Simulation summary

L12 MgAg₃, (001) plane strained biaxially by -1.6% | WC | density of states within about 0.2 eV of the Fermi level 0.269 states/eV per atom | mean Fermi velocity 12.52 10⁵ m/s | mean in-plane stress, positive in tension -0.979 GPa
HfWCN (#156) | PBEsol | energy of formation -0.70 eV per atom